Within PBEsol, CaMg$_2$Bi$_2$ (P-3m1, No. 164) (-1.5% equibiaxial strain in (0001)) is found to have an elastic strain energy of 3.688 meV atom⁻¹ and a mean in-plane stress (negative in compression) of -1.335 GPa.

Within HSE06, A15 Cr$_3$Pt (Pm-3n, No. 223) (under an applied pressure of 4.5 GPa) (remark: doubtful: the run may have ended in a false, metastable or unconverged electronic or spin state) is found to have a minimum optical phonon frequency ω$_{min}$ at the Γ point (imaginary modes negative) of -374.2 cm-1.

Within GFN1-xTB (tight binding), hcp Ag (P6$_3$/mmc, No. 194) (-1% equibiaxial strain in (11-20)) is found to have a minimum optical phonon frequency ω$_{min}$ at the Γ point (imaginary modes negative) of 66.50 cm-1.

Within PBEsol, kesterite Ag$_2$ZnSnS$_4$ (under an applied pressure of 8 GPa) (remark: without LO-TO splitting) is found to have a highest optical phonon frequency at Γ of 379 cm-1.

AuCd4 (I4/mmm) was studied in r2SCAN, where its ρ equals 10.39 g/cm^3, its ⟨d$_{NN}$⟩ equals 2.873 Å, its a-axis lattice constant equals 3.753 Å, its unit cell dimension c equals 14.68 Å and its average distance from the Cd site to its 12 nearest neighbors equals 3.142 Å.

Within HSEsol, HfTi5C3 (P31m) is found to have a calculated energy band gap of 0.00 eV.

LaFBr$_2$ (P6$_3$/mmc, No. 194) (+1.5% uniaxial deformation along [11-20]) was studied in PBEsol+D3(BJ) (remark: doubtful: it relaxed to a cell whose proportions differ from the given one's by over 8%), where its calculated smallest direct gap equals 3.371 eV.

Within LDA (VWN), VPt2Al (Fm-3m) is found to have a net spin moment of 0.41 μ_B/atom.